Calculated properties

| Crystal | Space group | Theory | ħω_p [eV] | rms band velocity at the Fermi level [×10⁵ m/s] | Product of electrical resistivity ρ and carrier mean free path λ [×10⁻¹⁶ Ω m²] | Minimum plasma frequency [eV] | Maximum Drude plasma frequency [eV] | Product of resistivity and electron mean free path along the most favourable axis [×10⁻¹⁶ Ω m²] |
|---|---|---|---|---|---|---|---|---|
| La₂Rh₄SnAs₃ | P4̄m2, tetragonal | r2SCAN | 3.42 | 3.42 | 15.7 | 2.69 | 3.73 | 13.6 |
| Fe₄Pd₃Pt₂ | C2/m, monoclinic | r2SCAN | 5.12 | 4.54 | 11.9 | 4.88 | 5.34 | 11.1 |
| Mg4Pd5Bi | P4/mmm | r2SCAN | 5.58 | 7.47 | 12.7 | 4.70 | 5.98 | 10.9 |
| Hf₄GaAlC₂ | P6̄m2, hexagonal | r2SCAN | 4.21 | 6.36 | 18.4 | 2.01 | 4.96 | 13.7 |
| Sr₂Pd₄AsP₃ | P4̄m2, tetragonal | r2SCAN | 4.06 | 4.95 | 17.1 | 2.40 | 4.67 | 13.0 |
| Sr₂Ag | I4/mcm, tetragonal | r2SCAN | 3.64 | 4.86 | 19.6 | 3.63 | 3.65 | 19.6 |
| Mg3Rh2PtIn3 | P-62m | r2SCAN | 4.51 | 5.88 | 15.1 | 3.88 | 4.79 | 14.0 |
| CaRh₃GaSn | P6̄m2, hexagonal | r2SCAN | 5.11 | 6.14 | 12.7 | 2.82 | 7.90 | 5.73 |
| Ce₂Ru₂Al | Cmce, orthorhombic | r2SCAN | 2.17 | 1.78 | 20.1 | 2.09 | 2.32 | 19.4 |
| Mg₂MnRh₃ | Cmmm, orthorhombic | r2SCAN | 3.18 | 3.43 | 18.9 | 2.92 | 3.53 | 15.5 |
| YIr | Pnma, orthorhombic | r2SCAN | 1.92 | 3.69 | 51.9 | 1.20 | 2.53 | 29.2 |
| Sc₃Pd₂Ag | P4/mmm, tetragonal | r2SCAN | 5.76 | 6.01 | 9.18 | 4.90 | 6.14 | 8.29 |
| YCo12 | I4/mmm | r2SCAN | 4.43 | 3.46 | 11.8 | 4.37 | 4.55 | 11.8 |
| Mg2Ag3Ga8 | C2/m | r2SCAN | 5.21 | 7.88 | 15.6 | 4.37 | 6.15 | 11.9 |
| BaCo₈P₄ | I4/m, tetragonal | r2SCAN | 1.79 | 1.63 | 27.3 | 1.44 | 2.34 | 16.6 |
| La₂PdAg | P2₁/m, monoclinic | r2SCAN | 3.57 | 3.81 | 15.8 | 3.08 | 3.85 | 13.5 |
| CaIrGe | P4/nmm, tetragonal | r2SCAN | 3.54 | 4.38 | 17.9 | 3.28 | 3.66 | 16.6 |
| MnIBr₂ | Cm, monoclinic | r2SCAN+U+rVV10 | 1.34 | 1.90 | 57.7 | 0.66 | 1.64 | 39.7 |
| Sc3ZnAl3Ge2 | P-62m | r2SCAN | 3.17 | 3.72 | 19.5 | 2.87 | 3.31 | 18.4 |
| V₂Fe₃Pt₄ | C2/m, monoclinic | r2SCAN | 3.48 | 3.58 | 15.7 | 3.19 | 3.94 | 12.0 |
| Fr₂U₃S₆ | C2/m, monoclinic | r2SCAN+rVV10 | 1.20 | 2.35 | 81.9 | 0.04 | 1.48 | 54.3 |
| La₂AuSn₂ | C2/m, monoclinic | r2SCAN | 1.89 | 3.10 | 48.5 | 1.60 | 2.17 | 39.9 |
| Pd₂InAl | P4/mmm, tetragonal | r2SCAN | 7.41 | 10.6 | 9.70 | 6.74 | 7.73 | 8.86 |
| Y₂Pd₃PtIn₂ | P3m1, trigonal | r2SCAN | 4.87 | 5.67 | 12.7 | 3.69 | 5.36 | 10.6 |